compound; symmetry; system; functional; formation energy [eV per atom]
ThUCu2Ga6; P4mm; -; GGA-PBE; -0.3
Nd2TeS2; P-3m1; -; r²SCAN; -2.2
VCr2C2; Cmcm; spin-unpolarized; r²SCAN; -0.1
Si2B7N9; R3m; -; GGA-PBE; -1.1